First-principles data

crystal, case, theory, remark, result
clean Ru(0001) surface, "reaction Hf(NMe2)4 → Hf(NMe2)3* + NMe2* (Hf(NMe2)4 = tetrakis(dimethylamido)hafnium) at a full inhibitor layer of iodoethane (bound by EtI → C2H4* + I* + ½ H2; 2.5 per nm²), at a gas pressure of 10 Pa, in a 1.57 nm² simulation cell", transition-state theory on rev-vdW-DF2//r²SCAN+rVV10, "not checked against measurements; from a constrained structure, not a true saddle; the inhibitors move aside, over an unknown barrier; with estimated vibrations", log10 of the rate constant of the reaction from the adsorbed state in s⁻¹ (250 °C) -10.2
bare Cu(111), "reaction Ru(dmbd)(CO)3 → Ru(dmbd)(CO)2* + CO* (Ru(dmbd)(CO)3 = tricarbonyl(2,3-dimethylbutadiene)ruthenium) at a full inhibitor layer of acetic acid (bound by AcOH → C2H3O2* + ½ H2; 6.7 per nm²), less one molecule per cell,, 1.48 nm² cell, gas at 10 Pa", transition-state theory on optB88-vdW//r²SCAN+rVV10, "not checked against measurements; a higher saddle may lie on the way; a surface atom is drawn up, over an unknown barrier; an unconfirmed saddle; with estimated vibrations", log10 of the rate constant of the reaction from the adsorbed state in s⁻¹ (250 °C) -10.5
amorphous Si3N4 with 4.3 NH2 and 4.3 NH per nm², "reaction N-H* + HfCp(NMe2)3 → N-Hf(C5H5)(NMe2)2* + HNMe2 (HfCp(NMe2)3 = (cyclopentadienyl)tris(dimethylamido)hafnium) at a full inhibitor layer of butyltrihydroxysilane (bound by Si(nBu)(OH)3 + NH2* → SiC4H11O3* + NH3; 3.4 per nm²), 1.16 nm² cell, gas at 10 Pa", transition-state theory on HSE06-D3(BJ)//r²SCAN+rVV10, "not checked against measurements; from a constrained structure, not a true saddle; its edge-sharing tetrahedra may be unusually reactive; one patch of a glass that a learned potential made; the slab has a lower form; with estimated vibrations", log10 of the rate constant of the reaction from the adsorbed state in s⁻¹ (250 °C) -57.1
clean W(110) surface, "reaction [C6H13S]* + HfCp(NMe2)3 → NMe2* + [C6H13S]Hf(C5H5)(NMe2)2 (HfCp(NMe2)3 = (cyclopentadienyl)tris(dimethylamido)hafnium) at a full inhibitor layer of hexanethiol (bound by HexSH → C6H13S* + ½ H2; 6.1 per nm²), less one molecule per cell,, at a gas pressure of 10 Pa, in a 1.48 nm² simulation cell", transition-state theory on rev-vdW-DF2//r²SCAN+rVV10, "not checked against measurements; from a constrained structure, not a true saddle; the reference layer relaxed to a lower form; with estimated vibrations", log10 of the rate constant of the reaction from the adsorbed state in s⁻¹ (250 °C) -64.5
amorphous Al2O3 with 7.2 OH per nm², "reaction nPrCOOH → C4H7O2* + H* (nPrCOOH = butanoic acid), 1.11 nm² cell, gas at 10 Pa", transition-state theory on ωB97M-V//r²SCAN+rVV10, r2SCAN+rVV10 missed its lab check on sticking probabilities; one patch of a glass that a learned potential made; the slab has a lower form, log10 of the rate constant of the reaction from the adsorbed state in s⁻¹ (250 °C) 12.7
bare NiAl(110), "reaction Hf(NMe2)4 → Hf(NMe2)3* + NMe2* (Hf(NMe2)4 = tetrakis(dimethylamido)hafnium) at a full inhibitor layer of aniline (bound by aniline → C6H6N* + ½ H2; 4.3 per nm²), less one molecule per cell,, 0.92 nm² cell, gas at 10 Pa", transition-state theory on optB88-vdW//r²SCAN+rVV10, "not checked against measurements; a structure isn't fully relaxed; a surface atom is drawn up, over an unknown barrier; crowded by its periodic images; from a constrained structure, not a true saddle; with estimated vibrations", log10 of the rate constant of the reaction from the adsorbed state in s⁻¹ (250 °C) -16.8
amorphous SiO2 with 4.1 OH per nm², "reaction O-H* + RuO4 → O-RuO3(OH)* at a full inhibitor layer of octylphosphonic acid (bound by OctPO3H2 + OH* → PC8H18O3* + H2O; 4.1 per nm²), less one molecule per cell,, 1.45 nm² cell, gas at 10 Pa", transition-state theory on HSE06-D3(BJ)//r²SCAN+rVV10, not checked against measurements; an unconfirmed saddle; one patch of a glass that a learned potential made; the reference layer relaxed to a lower form; the slab has a lower form; with estimated vibrations, log10 of the rate constant of the reaction from the adsorbed state in s⁻¹ (250 °C) -3.3
w-CoO(0001) with a bridging OH density of 5.7 × 10¹⁴ cm⁻² (Co native oxide model), "reaction [C6H5N]H* + MoCl5 → [C6H5N]MoCl4* + HCl at a full inhibitor layer of aniline (bound by aniline + OH* → C6H6N* + H2O; 3.6 per nm²), at a gas pressure of 10 Pa, in a 1.40 nm² simulation cell", transition-state theory on rev-vdW-DF2//r²SCAN+rVV10, "not checked against measurements; from a constrained structure, not a true saddle; its electronic state is in doubt; the adsorbed precursor is ionized, so this holds only at about one per cell; this method nearly closes the oxide's gap; with estimated vibrations", log10 of the rate constant of the reaction from the adsorbed state in s⁻¹ (400 °C) 7.0
bare TiN(100) slab, "reaction SiMe2(nBu)(NMe2) → SiMe2(nBu)* + NMe2* (SiMe2(nBu)(NMe2) = butyl(dimethylamino)dimethylsilane), at a gas pressure of 10 Pa, in a 1.16 nm² simulation cell", transition-state theory on rev-vdW-DF2//r²SCAN+rVV10, this method missed its lab check on sticking probabilities; crowded by its periodic images; with estimated vibrations, log10 of the rate constant of the reaction from the adsorbed state in s⁻¹ (250 °C) 0.6
a-HfO2 (6.7 OH/nm²), "reaction O-[C4H12NSi]* + Hf(MeCp)2Me(OMe) → O-Hf(MeCp)2(OMe)* + [C4H12NSi]Me (Hf(MeCp)2Me(OMe) = methoxo(methyl)bis(methylcyclopentadienyl)hafnium) at a full inhibitor layer of bis(dimethylamino)dimethylsilane (bound by SiMe2(NMe2)2 + H* → SiC4H12N* + C2H7N; 1.7 per nm²), at a gas pressure of 10 Pa, in a 1.19 nm² simulation cell", transition-state theory on HSE06-D3(BJ)//r²SCAN+rVV10, "not checked against measurements; from a constrained structure, not a true saddle; one patch of a glass that a learned potential made; other bonds change too; with estimated vibrations", log10 of the rate constant of the reaction from the adsorbed state in s⁻¹ (250 °C) -28.1
a-TiO2 (4.1 OH/nm²), "reaction [C5H7O2]* + HfCl4 → Cl* + [C5H7O2]HfCl3* at a full inhibitor layer of acetylacetone (enol) (bound by Hacac + OH* → C5H7O2* + H2O; 2.0 per nm²), at a gas pressure of 10 Pa, in a 1.46 nm² simulation cell", transition-state theory on HSE06-D3(BJ)//r²SCAN+rVV10, not checked against measurements; a higher saddle may lie on the way; one patch of a glass that a learned potential made; with estimated vibrations, log10 of the rate constant of the reaction from the adsorbed state in s⁻¹ (250 °C) 0.3
clean Mo(110) surface, "reaction [C4H9S]* + GaCl3 → Cl* + [C4H9S]GaCl2* at a full inhibitor layer of butanethiol (bound by BuSH → C4H9S* + ½ H2; 5.9 per nm²), less one molecule per cell,, at a gas pressure of 10 Pa, in a 1.54 nm² simulation cell", transition-state theory on rev-vdW-DF2//r²SCAN+rVV10, "not checked against measurements; from a constrained structure, not a true saddle; the top may be a constrained point on the way into the layer; with estimated vibrations", log10 of the rate constant of the reaction from the adsorbed state in s⁻¹ (250 °C) 6.5
a-Ta2O5 (4.7 OH/nm²), "reaction [C5H7O2]* + MoCl5 → Cl* + [C5H7O2]MoCl4* at a full inhibitor layer of acetylacetone (enol) (bound by Hacac + OH* → C5H7O2* + H2O; 3.1 per nm²), at a gas pressure of 10 Pa, in a 1.27 nm² simulation cell", transition-state theory on optB88-vdW//r²SCAN+rVV10, not checked against measurements; a higher saddle may lie on the way; an unconfirmed saddle; one patch of a glass that a learned potential made; the slab has a lower form; with estimated vibrations, log10 of the rate constant of the reaction from the adsorbed state in s⁻¹ (400 °C) 1.9
Cu2O(100) with 5.6 bridging OH per nm² (a model of copper's native oxide), "reaction Ru(cymene)(chd) → C16H21Ru* + H* (by C-H scission; Ru(cymene)(chd) = (1,3-cyclohexadiene)(p-cymene)ruthenium), 1.43 nm² cell, gas at 10 Pa", transition-state theory on optB88-vdW//r²SCAN+rVV10, r2SCAN+rVV10 missed its lab check on sticking probabilities; a lower path may exist; crowded by its periodic images; with estimated vibrations, log10 of the rate constant of the reaction from the adsorbed state in s⁻¹ (250 °C) -3.6
"amorphous MoO3, OH coverage 4.1 nm⁻² (native MoOx model)", "reaction O-[C6H11]* + MoCl5 → O-MoCl4* + [C6H11]Cl at a full inhibitor layer of 3-hexyne (bound by hexyne + H* → C6H11*; 2.7 per nm²), less one molecule per cell,, at a gas pressure of 10 Pa, in a 1.46 nm² simulation cell", transition-state theory on rev-vdW-DF2//r²SCAN+rVV10, "not checked against measurements; from a constrained structure, not a true saddle; one patch of a glass that a learned potential made; with estimated vibrations", log10 of the rate constant of the reaction from the adsorbed state in s⁻¹ (400 °C) -2.3
"Si0.5Ge0.5(100)-(2×1), with one Cl on each dimer atom", "reaction Si2H6 → SiH2(SiH3)* + H* (opening one of the surface's Si-Ge bonds), 1.22 nm² cell, gas at 10 Pa", transition-state theory on rev-vdW-DF2//r²SCAN+rVV10, "this method missed its lab check on sticking probabilities; a lower path may exist; a lower, reacted state exists; one random arrangement of the alloy; with estimated vibrations", log10 of the rate constant of the reaction from the adsorbed state in s⁻¹ (250 °C) -5.6
clean C54-TiSi2(001), "reaction Hf(NMe2)4 → Hf(NMe2)3* + NMe2* (Hf(NMe2)4 = tetrakis(dimethylamido)hafnium) at a full inhibitor layer of butanethiol (bound by BuSH → C4H9S* + H*; 5.1 per nm²), at a gas pressure of 10 Pa, in a 1.57 nm² simulation cell", transition-state theory on rev-vdW-DF2//r²SCAN+rVV10, "not checked against measurements; a surface atom is drawn up, over an unknown barrier; from a constrained structure, not a true saddle; includes a rearrangement of the surface; other bonds change too; the inhibitors move aside, over an unknown barrier; the slab has a lower form; with estimated vibrations", log10 of the rate constant of the reaction from the adsorbed state in s⁻¹ (250 °C) -27.7
"H-capped silicon (100)-(2×1) surface, one H on each atom of the dimers", "reaction Mo(MeCp)(CO)2(NO) → MoC8H7NO3* (in which the surface's Si-Si bond parts; Mo(MeCp)(CO)2(NO) = dicarbonyl(methylcyclopentadienyl)(nitrosyl)molybdenum), at a gas pressure of 10 Pa, in a 1.18 nm² simulation cell", transition-state theory on optB88-vdW//r²SCAN+rVV10, r2SCAN+rVV10 missed its lab check on sticking probabilities; a higher saddle may lie on the way; with estimated vibrations, log10 of the rate constant of the reaction from the adsorbed state in s⁻¹ (250 °C) -11.1